Formula & Symmetry & Case & Theory & Remark & Result \\
\hline
GeH3⁺ + GaCl2 + 2e⁻ fragmentation channel of gas-phase Ga(GeH3)Cl2 under electron impact & - & - & PBE0-D3(BJ)//ωB97X-D3(BJ) & not checked against measurements & thermochemical threshold energy at 0 K 10.79 eV \\
SiMe3(OMe) adsorbed on Ru(0001), with a full layer of H in fcc hollows & - & molecular adsorption, coverage 0.99 nm⁻² & RPA@PBEsol//r2SCAN+rVV10 & not checked against measurements & adsorption energy (negative if bound) -0.35 eV \\
amorphous SiCN:H with a hydrogen content of 39 at.% (simulation cell Si36N22C28H54) & - & one Xe atom, diffusion bottleneck in a single cell, its center 2.03 Å from the closest atom of the guest-free glass, closest contact d(Xe–H) = 2.32 Å & transition-state theory on r2SCAN+rVV10 & not checked against measurements; the glass is a bond-switching model; uncertain by an order of magnitude or more; a real film may be far more permeable & log10 of the permeability in mol/(m s Pa) (that cell's, dilute gas, 25 °C) -40.6; log10 of the permeability in mol/(m s Pa) (that cell's, dilute gas, 200 °C) -30.9; log10 of the permeability in mol/(m s Pa) (that cell's, dilute gas, 400 °C) -26.0 \\
monoclinic ZrO2 & P21/c & Cu on Zr's site, charge +2, spin 3/2, about C1 symmetry, nucleus: O with 3 Zr at 2.19 to 2.27 Å, 6.23 Å from the atom with the most spin & r2SCAN on HSE06 geometries & a lower, rearranged state exists; the ground state is unsure & quadrupole coupling eQVzz/h of ¹⁷O -11.7 MHz; net spin on the atom (in its Voronoi cell) 0.681 electrons \\
nickel vacancy diffusion along the Σ3(111)[1-10] STGB in CsCl-structured NiAl & - & - & RPBE & not checked against measurements & migration barrier (along [1-10]) 1.97 eV; migration barrier (along [11-2]) 1.97 eV; migration barrier in the easiest direction minus the bulk's -0.41 eV; migration barrier in the easiest direction minus the bulk's, plus the segregation energy -0.59 eV \\
reaction Mo((CH3)3CN)2(N(CH3)2)2(g) → Mo(s) + 2 CH3C(CH2)CH3(g) + 4 HCN(g) + 5 H2(g) & - & - & optB88-vdW//rev-vdW-DF2 & this method missed its lab check, putting depositions too far uphill & electronic reaction energy 8.80 eV; reaction free energy with each gas at 1 bar (200 °C) 0.48 eV; reaction free energy with each gas at 1 bar (300 °C) -0.95 eV; reaction free energy with each gas at 1 bar (400 °C) -2.39 eV \\
gas-phase dissociative ionization e⁻ + Cu(acac)(SMe2) → Cu(SMe2)⁺ + acac + 2 e⁻ & - & acac: acetylacetonato & PBE0-D3(BJ)//ωB97X-D3(BJ) & not checked against measurements & thermochemical threshold energy at 0 K 9.71 eV \\
beta-Si3N4 (0001) surface, 6.0 NH2/nm² + 6.0 NH/nm² & - & reaction N-H* + N-SiH2(NEt2)* → (N)2SiH2* + HNEt2 (later ligand exchange; following N-H* + SiH2(NEt2)2 → N-SiH2(NEt2)* + HNEt2; the grafted Si is bonded to one NH of the surface), surface cell area 1.50 nm² & RPBE//r2SCAN+rVV10 & not checked against measurements & reaction energy (to the separated products) 0.08 eV; reaction energy (to the adsorbed products, before desorption) 0.40 eV; desorption energy of the gaseous product -0.32 eV \\